Q: What does RPBE give for Cu self-diffusion along the Σ13 (510)[001] symmetric tilt grain boundary in fcc Cu (remark: the same calculation in r2SCAN missed its lab check)?
A: The diffusion barrier of the Cu vacancy along [001] is 0.27 eV, the diffusion barrier of the Cu vacancy along [1-50] is 1.03 eV and the E_m of the Cu self-interstitial along [001] is 0.17 eV.

Q: What does r2SCAN meta-GGA give for Cu self-diffusion along the coincidence interface of Cu(111) with Al-terminated α-Al2O3(0001) (matched at 13:4 surface cells, rotated by 13.9°, Al2O3 strained by -4.2% and -4.2%) (remark: this method missed its lab check; an idealized interface; the cell's two interfaces act on each other across the thin layer)?
A: The diffusion barrier of the Cu vacancy along [-101] is 1.14 eV and the diffusion barrier of the Cu vacancy along [1-21] is 1.14 eV.

Q: What does r2SCAN meta-GGA give for Cu self-diffusion along the coincidence interface of Cu(111) with O-terminated α-quartz SiO2(0001) (commensurate 4:1 interface supercell, rotated 0°, SiO2 strained 2.8%/2.8%) (remark: this method missed its lab check; an idealized interface)?
A: The diffusion barrier of the Cu vacancy along [-101] is 0.89 eV and the diffusion barrier of the Cu vacancy along [1-21] is 0.89 eV.

Q: What does DFT (PBEsol) give for Cu self-diffusion along the coincidence interface of Cu(111) with bcc Ta(110) (14:10 coincidence cell, rotation angle 10.2°, Ta strained by 3.1% and -2.7%) (remark: the same calculation in r2SCAN missed its lab check; an idealized interface)?
A: The diffusion barrier of the Cu vacancy along [-101] is 0.68 eV, the diffusion barrier of the Cu vacancy along [1-21] is 0.68 eV, the E_m of the Cu self-interstitial along [-101] is 0.73 eV and the E_m of the Cu self-interstitial along [1-21] is 0.73 eV.

Q: What does r2SCAN meta-GGA give for Cu self-diffusion along the coincidence interface of Cu(111) with N-terminated wurtzite AlN(000-1) (commensurate 13:9 interface supercell, rotated 13.9°, AlN strained -2.2%/-2.2%) (remark: this method missed its lab check; an idealized interface)?
A: The diffusion barrier of the Cu vacancy along [-101] is 1.11 eV, the diffusion barrier of the Cu vacancy along [1-21] is 1.11 eV, the E_m of the Cu self-interstitial along [-101] is 0.51 eV and the E_m of the Cu self-interstitial along [1-21] is 0.51 eV.